Simulation summary

Q: What does HSE06 give for La2TaNbO8 (C2)?
A: The mean La–neighbor distance (8 nearest neighbors) is 2.504 Å.

Task: estimate the PBEsol result for LaY3Lu4O12 (Pm).
Answer: mean La–neighbor distance (8 nearest neighbors) 2.622 Å and mean Y–neighbor distance (8 nearest neighbors) 2.536 Å